BLYP+D3(BJ) predicts that rhombohedral In2O3 (indium(III) oxide) in No. 148 (remark: doubtful) has a direction-averaged hole mass m_h (harmonic mean) of 2.259 m_e. PBEsol gives monoclinic InCu2ScO4 in No. 12 (+3% uniaxial strain along [001]) (remark: doubtful) a direction-averaged hole mass m_h (harmonic mean) of 3.688 m_e. LDA gives Mo2SSe2Te in P3m1 (-0.75% biaxial strain in the (0001) plane) a direction-averaged hole mass m_h (harmonic mean) of 1.092 m_e. r2SCAN gives tetragonal Hg2BrI in No. 107 (+3% biaxial strain in the (110) plane) a direction-averaged hole mass m_h (harmonic mean) of 1.107 m_e, an E_strained − E_unstrained of 10.72 meV/atom and a direction-averaged in-plane stress σ_ip (positive for tension) of 1.500 GPa. When GeTe (R3m) is measured, the hole mass is 0.3 m_e (2e+20 carriers per cm³, density-of-states). LDA predicts that α-GeTe in R3m (+1.6% biaxial strain in the (11-20) plane, other dimensions held) has a direction-averaged hole mass m_h (harmonic mean) of 0.164 m_e, an E_strained − E_unstrained of 4.402 meV/atom and a direction-averaged in-plane stress σ_ip (positive for tension) of 1.618 GPa. PBE gives Al4PAs3 in P3m1 a direction-averaged hole mass m_h (harmonic mean) of 0.304 m_e, a Voigt–Reuss–Hill shear modulus of 40.21 GPa, an E_Hill of 101.4 GPa, an elastic modulus C11 of 130.1 GPa and an elastic modulus C12 of 47.69 GPa. optB88-vdW predicts that HgBr in I4/mmm (-1.6% uniaxial strain along [100]) has a direction-averaged hole mass m_h (harmonic mean) of 0.671 m_e. PBEsol predicts that InGaO3 in R-3 (+0.5% biaxial strain in the (0001) plane) has a direction-averaged hole mass m_h (harmonic mean) of 1.928 m_e, an E_strained − E_unstrained of 0.569 meV/atom and a direction-averaged in-plane stress σ_ip (positive for tension) of 1.853 GPa. PBE gives trigonal B2NP in No. 156 a direction-averaged hole mass m_h (harmonic mean) of 0.325 m_e, a Voigt–Reuss–Hill shear modulus of 183.1 GPa, an E_Hill of 423.8 GPa, an elastic modulus C11 of 436.1 GPa and an elastic modulus C12 of 87.43 GPa. GLLB-SC gives SnSi7C8 in P3m1 a direction-averaged hole mass m_h (harmonic mean) of 0.697 m_e. PBEsol gives AgInPCl in P3m1 a direction-averaged hole mass m_h (harmonic mean) of 0.212 m_e. PBE gives monoclinic Al4GaYN6 in No. 8 (+1% biaxial strain in the (001) plane, other dimensions held) (remark: doubtful) a direction-averaged hole mass m_h (harmonic mean) of 2.215 m_e. r2SCAN predicts that monoclinic Al3GaN4 in No. 8 has a direction-averaged hole mass m_h (harmonic mean) of 0.656 m_e. RPBE gives orthorhombic BiAgF4 in No. 65 (remark: doubtful) a direction-averaged hole mass m_h (harmonic mean) of 4.629 m_e. PBE+D4 gives monoclinic Al3GaIn2N6 in No. 8 (-3.6% biaxial strain in the (001) plane) (remark: doubtful) a direction-averaged hole mass m_h (harmonic mean) of 1.043 m_e. r²SCAN+rVV10 predicts that orthorhombic SnGeSe2 in No. 26 (+0.75% biaxial strain in the (001) plane) has a direction-averaged hole mass m_h (harmonic mean) of 0.383 m_e. PBE+D3(BJ) predicts that MgHgS10 in C2/m (remark: doubtful: the gap is so narrow that the bands may be inverted) has a direction-averaged hole mass m_h (harmonic mean) of 0.516 m_e. PBEsol predicts that rhombohedral ZrTiO4 in No. 166 (at 3 GPa) has a direction-averaged hole mass m_h (harmonic mean) of 0.639 m_e. WC predicts that trigonal ZrSi3O8 in No. 143 (at 1.5 GPa) (remark: doubtful) has a direction-averaged hole mass m_h (harmonic mean) of 2.401 m_e. PBE gives trigonal WHfCs2Cl6 in No. 164 a direction-averaged hole mass m_h (harmonic mean) of 1.227 m_e. GLLB-SC gives trigonal Ga2InN3 in No. 156 a direction-averaged hole mass m_h (harmonic mean) of 0.378 m_e. GLLB-SC predicts that orthorhombic WMo3S8 in No. 25 has a direction-averaged hole mass m_h (harmonic mean) of 0.687 m_e. PBE gives a two-dimensional structure of CdF2 (cadmium fluoride) (+1.6% uniaxial strain along a shortest lattice vector) (remark: doubtful) a direction-averaged hole mass m_h (harmonic mean) of 1.980 m_e. PBE gives m-hafnia (-3% uniaxial strain along [010]) (remark: doubtful) a direction-averaged hole mass m_h (harmonic mean) of 2.721 m_e.